DFT results

Formula & System & Functional & Remark & Result \\
\hline
amorphous 5:1:6 indium-gallium-zinc oxide & Zn atom (bonded to 4 O; 3.11 Å from the defect) at interstitial H (charge -1; as H on metal; nearest metals Zn at 1.6 Å, In at 2.6 Å, Zn at 2.7 Å, Ga at 3.1 Å and Zn at 3.1 Å) & DFT-r2SCAN & not checked against measurements; a learned potential made the glass; usually not the lowest form at this charge; includes a lasting rearrangement of the glass; without the cell's charged background, about 0.2 eV higher per unit of positive charge; with the core hole its sign may differ & initial-state chemical shift of the Zn 1s binding energy from its mean in the defect-free film 0.17 eV; initial-state Zn 1s core-level shift (CLS) from the same atom's binding energy in the pristine structure 0.45 eV \\
amorphous In-Zn-O with In:Zn = 5:1 & O atom (of a hydroxyl; neighbours In at 2.18 Å (which has 6 O), In at 2.29 Å (6 O), In at 2.56 Å (6 O); H at 0.975 Å; 0.97 Å from the defect) at interstitial H (charge +1; as a hydroxyl; nearest metals Zn at 2.5 Å, In at 2.6 Å, In at 2.7 Å, In at 2.9 Å and In at 3.1 Å) & HSE06 on r²SCAN geometries & such values missed their lab check; a learned potential made the glass & ¹⁷O NMR quadrupolar coupling parameter C_Q -5.83 MHz; asymmetry parameter of the nuclear quadrupole interaction 0.38 \\